Simulation summary

## Rb2TeO3 (space group P321), on the lattice of Cs2TeO3
r2SCAN+D3(BJ) results
lowest optical phonon at the zone centre (negative if imaginary): 35.99 cm⁻¹
mean electronic relative permittivity: 2.510
long-wavelength refractive index (mean over directions): 1.585
birefringence (extraordinary less ordinary index): -0.036

## RaS2 (space group C2/c), +0.8% biaxial strain in the (001) plane
DFT (PBEsol) results
lowest optical phonon at the zone centre (negative if imaginary): 51.37 cm⁻¹

## WC-type zirconium monosulfide
r2SCAN meta-GGA results
lowest optical phonon at the zone centre (negative if imaginary): 304.9 cm⁻¹

## MgPb3Se4 (space group P4/mmm, no. 123)
GFN1-xTB (tight binding) results
lowest optical phonon at the zone centre (negative if imaginary): 30.11 cm⁻¹